Simulation summary

BiSbTe3, two-dimensional crystal, biaxial strain ε_∥ = +1.6% by r²SCAN+rVV10 → ionization potential (IP) 5.36 eV
ordered W0.5Mo0.5Se2, two-dimensional crystal by GGA-PBE → ionization potential (IP) 4.98 eV
GeSb2Te4 (GST-124), two-dimensional crystal by GGA-PBE → ionization potential (IP) 4.79 eV
W3S4Se2, two-dimensional crystal by GGA-PBEsol → ionization potential (IP) 5.50 eV